DFT results

a shorted capacitor of tetragonal (P4mm) PbTiO3 (001) between Rh(001) electrodes, 16 cation planes thick, ending in TiO2 below and PbO above, fcc Rh strained to fit the film, abrupt single-domain model, at the bottom electrode by RPBE on r²SCAN+rVV10 geometries (remark: the same calculation in r2SCAN+rVV10 missed its lab check; carriers spilled into the film in r2SCAN+rVV10, so barriers and fields reflect a pinned band edge, not the interface; includes any change in the interface's bonding) → n-type SBH difference between polarization states (away from minus toward the electrode) 1.14 eV
ferroelectric o-phase (Pca21) Hf₀.₅Zr₀.₅O₂ (001) layer between two grounded Ag (110) contacts, 8-cation-layer film, cation-ordered, fcc Ag electrodes strained to the film's lattice, monodomain, sharp interfaces, polarization referenced to the cubic fluorite phase by LDA on r²SCAN+rVV10 geometries (remark: the same calculation in r2SCAN+rVV10 missed its lab check; the electrode is strained by up to 6.8%; an electrode reconstructed; includes any change in the interface's bonding) → n-type SBH difference between polarization states (away from minus toward the electrode) 0.51 eV
ferroelectric o-phase (Pca21) Hf₀.₅Zr₀.₅O₂ (001) layer between two grounded W (110) contacts, 8 cation planes thick, ordered alloy, bcc W strained to fit the film, single domain, polarization counted from cubic fluorite, with Ga in place of all the outermost cations and 1/2 O removed for each outermost cation at its top interface, at the top electrode by RPBE on r²SCAN+rVV10 geometries (remark: the same calculation in r2SCAN+rVV10 missed its lab check; an interface reacted; includes any change in the interface's bonding) → n-type SBH difference between polarization states (away from minus toward the electrode) 0.94 eV
ferroelectric o-phase (Pca21) ZrO₂ (001) layer between two grounded Mo (110) contacts, 8 cation planes thick, bcc Mo strained to fit the film, abrupt single-domain model, polarization counted from cubic fluorite, with 1/2 F added for each outermost cation at its top interface, at the bottom electrode by TASK on r²SCAN+rVV10 geometries (remark: the same calculation in r2SCAN+rVV10 missed its lab check; includes any change in the interface's bonding) → n-type SBH difference between polarization states (away from minus toward the electrode) -0.01 eV
ferroelectric o-phase (Pca21) Hf₀.₅Zr₀.₅O₂ (111) layer between two grounded Ru (0001) contacts, 6 cation planes thick, ordered alloy, hcp Ru strained to fit the film, abrupt single-domain model, polarization counted from cubic fluorite, with Hf in place of all the outermost cations at its top interface, at the top electrode by PBEsol on r²SCAN+rVV10 geometries (remark: the same calculation in r2SCAN+rVV10 missed its lab check; includes any change in the interface's bonding) → n-type SBH difference between polarization states (away from minus toward the electrode) -0.15 eV
orthorhombic (Pca2_1) Hf₀.₅Zr₀.₅O₂(001) ferroelectric capacitor with N-terminated TiN(111) electrodes at zero bias, 8 cation planes thick, ordered alloy, rock-salt TiN strained to fit the film, abrupt single-domain model, polarization counted from cubic fluorite, with 1/2 O added for each outermost cation at its top interface, at the bottom electrode by RPBE on r²SCAN+rVV10 geometries (remark: the same calculation in r2SCAN+rVV10 missed its lab check; an electrode reconstructed; includes any change in the interface's bonding) → n-type SBH difference between polarization states (away from minus toward the electrode) -2.05 eV
a shorted capacitor of polar (Pca21) ZrO2 (001) between Ti-ended TiN(111) electrodes, 8 cation planes thick, rock-salt TiN strained to fit the film, abrupt single-domain model, polarization counted from cubic fluorite, with 1/2 N added for each outermost cation at its top interface, at the top electrode by r²SCAN+rVV10 (remark: this method missed its lab check; a band edge is near the Fermi level in r2SCAN+rVV10, so carriers may spill into the film; electrons in the film probably pin an interface's barrier; includes any change in the interface's bonding) → n-type SBH difference between polarization states (away from minus toward the electrode) 0.41 eV
shorted Hf₀.₅Zr₀.₅O₂-based FeCAP (Pca21 phase, (001) orientation) with Mo(001) electrodes, thickness 8 cation planes, chemically ordered alloy, bcc-Mo strained in plane to the ferroelectric, atomically sharp interfaces, monodomain, polarization with respect to the cubic fluorite phase by r²SCAN+rVV10 (remark: this method missed its lab check; the electrode is strained by up to 5.6%; includes any change in the interface's bonding) → n-type SBH difference between polarization states (away from minus toward the electrode) -0.42 eV, screening length λ_eff -0.031 Å
w-Al₀.₆₇Sc₀.₃₃N(0001) capacitor (Mo(110) electrodes, shorted, V = 0), 8 cation planes thick, ordered alloy with zigzag chains of the rarer cation, bcc Mo strained to fit the film, single domain, with In in place of all the outermost cations at its top interface, at the bottom electrode by LDA on r²SCAN+rVV10 geometries (remark: the same calculation in r2SCAN+rVV10 missed its lab check; an interface reacted; includes any change in the interface's bonding) → n-type SBH difference between polarization states (away from minus toward the electrode) -0.42 eV
wurtzite Zn₀.₆₇Mg₀.₃₃O(0001) capacitor with N-terminated MoN(0001) electrodes under short-circuit boundary conditions, abrupt-interface single-domain slab with 8 cation planes, minority cations forming ordered zigzag chains, film lattice imposed in plane on NiAs-type MoN by RPBE on r²SCAN+rVV10 geometries (remark: the same calculation in r2SCAN+rVV10 missed its lab check; an electrode reconstructed; carriers spilled into the film in r2SCAN+rVV10, so barriers and fields reflect a pinned band edge, not the interface; includes any change in the interface's bonding) → n-type SBH difference between polarization states (away from minus toward the electrode) 0.49 eV
ferroelectric o-phase (Pca21) HfO₂ (111) layer between two grounded Ru (0001) contacts, 6 cation planes thick, hcp Ru strained to fit the film, abrupt single-domain model, polarization counted from cubic fluorite, with 1 O removed for each outermost cation at its top interface, at the top electrode by r²SCAN+rVV10 (remark: this method missed its lab check; includes any change in the interface's bonding) → n-type SBH difference between polarization states (away from minus toward the electrode) 0.28 eV, screening length λ_eff 0.039 Å